Calculated properties

When an N atom (in C8H23N2Si; bonded to 2 C and Si) of reacted SiH2(NEt2)2 (turned into C8H23N2Si (with H from the slab, on Ru)) on Ru(0001) slab with H adatoms in threefold fcc sites at full monolayer coverage (coverage 0.63 per nm²) is calculated with PBEsol ΔSCF on r2SCAN+rVV10 geometries (remark: not checked against measurements; other products may be lower), the core-level N 1s binding-energy shift (relative to N bonded to 2 C and Si in gaseous SiH2(NEt2)2, after adding the adsorbate-free surface's work function) is -0.03 eV.